Simulation summary

Q: What does DFT-HSE06 give for AgBr5ClCs2Pb [I4mm]?
A: The cell volume per atom is 35.4 A^3/atom.

Task: estimate the DFT-PBEsol result for Pd4AuAgSn4 [Pm].
Answer: cell volume per atom 19.1 A^3/atom